the reaction of MoCl5 with SiH2Cl2 to form Mo(SiHCl2)Cl4 and HCl in the gas phase was studied in ωB97X-D3(BJ) (ωB97X-V for some structures), where its activation entropy at 298 K and 1 bar (from separated reactants, doublet path) equals -174.0 J/(mol K) and its zero-point contribution to the activation enthalpy (from separated reactants, doublet path) equals -5.0 kJ/mol.
Within ωB97X-D3(BJ), the gas-phase insertion WF6 + SiH2 → W(SiH2F)F5 is found to have an activation entropy at 298 K and 1 bar (from separated reactants, singlet path) of -122.6 J/(mol K) and a zero-point contribution to the activation enthalpy (from separated reactants, singlet path) of 8.3 kJ/mol.
the vapor-phase conversion of TaF5 and SiH3 into TaF4 and SiH3F by an abstraction mechanism was studied in ωB97X-D3(BJ), where its activation entropy at 298 K and 1 bar (from separated reactants, doublet path) equals -147.5 J/(mol K) and its zero-point contribution to the activation enthalpy (from separated reactants, doublet path) equals 8.7 kJ/mol.
the vapor-phase conversion of BCl3 and CH3 into BCl2 and CH3Cl by an abstraction mechanism was studied in ωB97X-D3(BJ), where its activation entropy at 298 K and 1 bar (from separated reactants, doublet path) equals -126.7 J/(mol K) and its zero-point contribution to the activation enthalpy (from separated reactants, doublet path) equals 15.3 kJ/mol.
Within ωB97X-D3(BJ), the gas-phase abstraction Ni(acac)2 + CH3 → Ni(CH3C(O)CHC(CH2)O)(acac) + CH4 (acac: acetylacetonate) (remark: a ground state's spin is unsure) is found to have an activation entropy at 298 K and 1 bar (from separated reactants, quartet path) of -139.4 J/(mol K) and a zero-point contribution to the activation enthalpy (from separated reactants, quartet path) of -2.2 kJ/mol.
Within ωB97X-D3(BJ), the gas-phase oxidative addition of NH3 to RhCl(CO) to form RhH(NH2)Cl(CO) is found to have an activation entropy at 298 K and 1 bar (from separated reactants, triplet path) of -117.7 J/(mol K) and a zero-point contribution to the activation enthalpy (from separated reactants, triplet path) of -8.9 kJ/mol.
the gas-phase reaction Ru(tmm)(CO)2 + HOSiH2OSiH2OH → RuH(OSiH2OSiH2OH)(tmm)(CO)2 (second reactant: a molecular model of a pair of neighbouring silanols; surface modeled: silica; tmm: trimethylenemethane) was studied in ωB97X-D3(BJ), where its activation entropy at 298 K and 1 bar (from separated reactants, singlet path) equals -201.2 J/(mol K) and its zero-point contribution to the activation enthalpy (from separated reactants, singlet path) equals -6.8 kJ/mol.
Within ωB97X-D3(BJ), the gas-phase reaction Si(CH3)2(N(CH3)2)2 + B(OH)(OSiH3)2 → Si(CH3)2(N(CH3)2)(OB(OSiH3)2) + HN(CH3)2 (second reactant: a molecular model of boron's hydroxyl; surface modeled: silica) is found to have an activation entropy at 298 K and 1 bar (from separated reactants, singlet path) of -204.0 J/(mol K) and a zero-point contribution to the activation enthalpy (from separated reactants, singlet path) of 11.7 kJ/mol.
the gas-phase reaction CH3CH2SH + Si(NH2)(OSiH3)3 → NH3 + Si(OSiH3)3(SCH2CH3) (second reactant: a molecular model of an amino group on oxide; surface modeled: silicon oxynitride) was studied in ωB97X-D3(BJ), where its activation entropy at 298 K and 1 bar (from separated reactants, singlet path) equals -225.9 J/(mol K) and its zero-point contribution to the activation enthalpy (from separated reactants, singlet path) equals 15.7 kJ/mol.
the gas-phase proton-transfer reaction SiCl(CH3)3 + N2H4 → Si(CH3)3(NHNH2) + HCl was studied in ωB97X-D3(BJ), where its activation entropy at 298 K and 1 bar (from separated reactants, singlet path) equals -172.2 J/(mol K) and its zero-point contribution to the activation enthalpy (from separated reactants, singlet path) equals 10.8 kJ/mol.
Within ωB97X-D3(BJ), the reaction of MoO2Cl2 with SiH2Cl2 to form MoO2(SiHCl2)Cl and HCl in the gas phase is found to have an activation entropy at 298 K and 1 bar (from separated reactants, singlet path) of -158.8 J/(mol K) and a zero-point contribution to the activation enthalpy (from separated reactants, singlet path) of -6.2 kJ/mol.
Within ωB97X-D3(BJ), the gas-phase reaction Hf(CH3O)(MeCp)2(CH3) + Si(OH)(NH2)3 → Hf(OSi(NH2)3)(CH3O)(MeCp)2 + CH4 (second reactant: a molecular model of a silanol on nitride; surface modeled: silicon nitride) is found to have an activation entropy at 298 K and 1 bar (from separated reactants, singlet path) of -226.8 J/(mol K) and a zero-point contribution to the activation enthalpy (from separated reactants, singlet path) of 0.9 kJ/mol.